Computed values

Compound & Space group & Case & Functional & Remark & Activation energy of diffusion with equilibrium vacancies, Nb-rich [eV] & Activation energy of diffusion with equilibrium vacancies, N-rich [eV] \\
\hline
trigonal diniobium nitride & P$\bar{3}$1m & vacancy-assisted tin migration, Nb sublattice, paired with V_Nb, rich limits at the elemental references or the onset of spontaneous vacancy formation, other compounds not considered & PBEsol on r2SCAN geometries & the same calculation in r2SCAN missed its lab check; diffusion in real samples may be far faster & 6.11 & 4.50 \\